CaY2Ag2Au (I4mm)
functional: r²SCAN+D3(BJ)-ATM
DOS near EF (about ±0.4 eV): 0.618 states/eV per atom